{"compound": "monoclinic HfO2", "system": "substitutional rhenium on the hafnium site, N↑ − N↓ equivalent to 2 μB at q = +1 and 3 μB at q = 0", "method": "DD-r2SCAN", "remark": "a lower electronic state was found; such values missed their lab check", "emission linewidth at 0 K for electron capture by the +1 charge state [eV]": 0.58}
{"compound": "β-Si3N4", "system": "substitutional gold on the silicon site, spin magnetic moments of 0 and 1 μB in charge states -1 and -2, respectively, metastable in charge state -2", "method": "DFT-HSE06", "remark": "the spin is unsure; such values missed their lab check", "emission linewidth at 0 K for electron capture by the -1 charge state [eV]": 0.49, "0 K emission peak width (FWHM) for capture of a VBM hole by the -2 charge state [eV]": 0.48}
{"compound": "InGaZnO4", "space_group": "P2/m, No. 10", "system": "gallium self-interstitial, ordered cation arrangement, net magnetization 1 μB (q = +2), 0 μB (q = +1), local-minimum rather than ground-state structure for q = +2", "method": "DD-r2SCAN", "remark": "one charge is never the lowest (negative U); the same atoms are lower as another defect; such values missed their lab check", "0 K emission peak width (FWHM) for capture of a VBM hole by the +1 charge state [eV]": 0.54}
{"compound": "3C-SiC", "system": "silicon-site vacancy, N↑ − N↓ equivalent to 1 μB at q = +1 and 0 μB at q = 0", "method": "DFT-HSE06", "remark": "the same atoms are lower as another defect; may be a broken-symmetry spin state; the spin is unsure; such values missed their lab check", "emission linewidth at 0 K for electron capture by the +1 charge state [eV]": 0.35}
{"compound": "wurtzite GaN", "space_group": "P63mc", "system": "interstitial W, net spin 0 μB at charge +4 and 1 μB at charge +3, in a metastable form at charge +4", "method": "DD-r2SCAN", "remark": "such values missed their lab check", "emission linewidth at 0 K for electron capture by the +4 charge state [eV]": 0.37}
{"compound": "diamond cubic Si", "system": "carbon at an interstitial site next to a sulfur substitutional, N↑ − N↓ equivalent to 1 μB at q = +1 and 0 μB at q = 0", "method": "DD-r2SCAN", "remark": "the same atoms are lower as another defect; such values missed their lab check", "emission linewidth at 0 K for electron capture by the +1 charge state [eV]": 0.14}
{"compound": "α-quartz SiO2", "system": "oxygen-site vacancy next to substitutional phosphorus on the silicon site, spin magnetic moments of 1 and 0 μB in charge states 0 and -1, respectively, metastable in charge state -1", "method": "DFT-HSE06", "remark": "such values missed their lab check", "0 K emission peak width (FWHM) for capture of a VBM hole by the -1 charge state [eV]": 0.64}